First-principles data

Crystal, Space group, Case, Theory, Remark, Result
monoclinic HfO2, "P2_1/c, No. 14", "point defect Bi_Hf, charge 0, spin 1/2, about C1 symmetry, nucleus: O with 2 Hf at 2.06 to 2.07 Å and 1 Bi at 2.19 Å, 2.19 Å from the atom with the most spin", r²SCAN on HSE06 geometries, "this charge is never the stable one; the sign means little, as η is near 1", ¹⁷O NQCC -2.20 MHz
"hydroxylated α-cristobalite SiO2(101) (single silanols, 4.9 OH/nm²)", -, "band of the O-H stretch of weakly hydrogen-bonded OH bonded to Si (the lower in wavenumber of 2 such; one mode per cell) at the reacting site before the step O-SiMe3* + HfCl4 → O-HfCl3* + SiMe3Cl (earlier: SiMe3(NMe2) binds at O-H and loses NMe2 as HNMe2), simulation cell of 1.6 nm²", r²SCAN+rVV10, -, mean bond length ⟨r⟩ of the stretching bonds 0.968 Å; axial component of the bond's Cartesian interatomic force constant 47.1 eV/Å²; hydrogen-bonding distance r(H···O) 2.34 Å